DFT results

Calculations on ThHTe in P4/nmm with r2SCAN yield a shear modulus of elasticity of 34 GPa and a Young's modulus E of 89 GPa.
With r2SCAN, we obtain for GdB3O6 in R-3c (remark: without LO-TO splitting) a highest phonon wavenumber at q = 0 (without LO–TO splitting) of 1466 1/cm.